DFT results

Task: estimate the r2SCAN+D3(BJ) result for CaMgSi2Ge [Pm].
Answer: mixing energy relative to CaMgSi3 and CaMgGe3 in the Pmn21 structure 11.78 meV atom⁻¹